Simulation summary

[DFT-PBE] CdInAlO4 (R3m), P = 6 GPa: atomic volume = 12.2 Å³ per atom